r2SCAN meta-GGA gives the cesium chromium oxide Cs3Cr5O9 (P31m, trigonal) a magnetic moment of 0.88 μB/atom.
rVV10 predicts that TiMoS2Se2 (P3m1, trigonal) (+1.5% biaxial strain in the (0001) plane) has a lattice constant a of 3.413 Å, a lattice constant c of 12.48 Å, a density of 4.826 g/cm³, a mean distance to the nearest neighbour of 2.503 Å, a shortest distance from S to its first shell of neighbours of 2.432 Å and a longest distance from S to its first shell of neighbours of 2.472 Å.
DFT (PBEsol) gives ZnB4Ge (Pmmm, orthorhombic) (on the lattice of ZnB4Sn) a mean distance to the nearest neighbour of 2.050 Å and a mean distance from the Ge site to its 12 nearest neighbours of 2.608 Å.
HSE06@PBE predicts that YGe2NbO8 (I-4) (+2% uniaxial strain along [100]) has a theoretical smallest direct gap of 4.926 eV.
LDA (VWN) predicts that NaAu2 intermetallic (Fd-3m, cubic) (at 2.5 GPa) has a density of states within about 0.2 eV of the Fermi level of 0.225 states/eV per atom.
PET-OMAD-S (machine-learned potential) predicts that Ag3Hg3Sn2 (Pmm2) has a bulk modulus of 57 GPa.
WC predicts that Cd3STe2 (P-3m1, trigonal) has a density of states within about 0.2 eV of the Fermi level of 0.288 states/eV per atom.
DFT (PBEsol) gives high-temperature clinoenstatite (magnesium metasilicate) (+2% uniaxial strain along [010]) a longest distance from Mg to its first shell of neighbours of 2.327 Å and a mean transverse strain of -0.513 %.
PW91 predicts that Ga8P5Bi2Sb (R3m, rhombohedral) has a formation energy of -0.18 eV/atom.
DFT (PBEsol) gives Ca2OsH6 (Fm-3m) (+1% biaxial strain in the (110) plane) an energy relative to the unstrained cell of 0.442 meV/atom and a mean in-plane stress, positive in tension of 1.317 GPa.
DFT (PBEsol) predicts that the indium aluminum tin oxide InAlSn2O6 (R3, rhombohedral) (+1% biaxial strain in the (0001) plane) has a volume of 12.4 Å³/atom.
DFT (PBEsol) gives rock-salt yttrium monoarsenide (Fm-3m, cubic) a density of 5.721 g/cm³, a mean distance to the nearest neighbour of 2.876 Å, a lattice constant a of 5.751 Å and a mean distance from the Y site to its 6 nearest neighbours of 2.876 Å. Experimentally, it has a density of 5.59 g/cm³ (298 K) and a = 5.786 Å (NaCl type).
r2SCAN meta-GGA gives PbSrSn2O6 (P-6m2) (at 6 GPa) a volume of 14.3 Å³/atom.
HSE06@PBE gives rock-salt AgCl (Fm-3m) (+3% shear strain between [001] and [110]) a theoretical band gap of 2.31 eV. As measured, unstrained AgCl (Fm-3m) has a band gap of 3.25 eV.
DFT (PBE) gives Fe3PtNi2 intermetallic (C2/m, monoclinic) a volume of 12.2 Å³/atom.
HSE06+D3(BJ)-ATM predicts that the indium gallium aluminum oxide In2GaAlO6 (P-6m2, hexagonal) (+3% uniaxial strain along [11-20]) has a theoretical smallest direct gap of 4.022 eV.